{"compound": "TlHfSe2Cl", "space_group": "P21/m", "method": "DFT (r2SCAN)", "energy of formation [eV/atom]": -1.42}
{"compound": "Fr2Pd3Te4", "space_group": "Fmmm", "system": "(110) surface, 6.0 Å film", "method": "PET-MAD-S 1.6 (machine-learned potential)", "surface energy [J/m2]": 0.47}
{"compound": "PtZnIn", "system": "(110) film, about 11 Å thick, with Sn for the outermost In", "method": "DFT (PBEsol)", "mean distance to the nearest neighbour [Å]": 2.601, "height between the outermost atoms [Å]": 8.956, "distance from a replaced site to the nearest atom of the rest of the film [Å]": 2.637}
{"compound": "Bi3Se4", "space_group": "R-3m", "system": "Ti on the Bi site (TiBi) (site 1 of 2), on 1 of 12 sublattice sites", "method": "r²SCAN+D3(BJ)", "substitution energy [eV]": -1.45}
{"compound": "Y3PbC", "space_group": "Pm-3m", "method": "DFT (LDA)", "density of states within about 0.4 eV of the Fermi level [states/eV per atom]": 0.449}
{"compound": "GaAl3Sb4", "space_group": "Cc", "method": "DFT (LDA)", "calculated widest gap near the Fermi level [eV]": 1.021, "calculated gap between filled and empty levels [eV]": 1.021}
{"compound": "BaAl2S4(100) slab", "space_group": "I422", "system": "15.3 Å thick layer", "method": "hybrid DFT (HSE06)", "mean distance to the nearest neighbour [Å]": 2.398, "distance between the film's outermost nuclei [Å]": 14.13, "shortest distance between two atoms [Å]": 2.249}
{"compound": "CrIrGa2", "space_group": "Fm-3m", "method": "MS-B86bl", "calculated band gap [eV]": 0.00}